First-principles data

Task: estimate the HSE result for InRuO₄ [P2/c].
Answer: theoretical Eg (direct) 2.29 eV

Task: estimate the HSE result for W₃Se₅S₅ [P2₁].
Answer: theoretical Eg (direct) 1.61 eV

Q: What does r2SCANh give for hexagonal FeInO₃ [P6₃/mmc]?
A: The theoretical Eg (direct) is 2.57 eV, the volumetric mass density is 6.22 g/cc and the decomposition energy (negative if stable) is 11 meV atom⁻¹.

Task: estimate the r2SCAN+rVV10 result for GaP₃N₆ [P2₁/c].
Answer: theoretical Eg (direct) 3.70 eV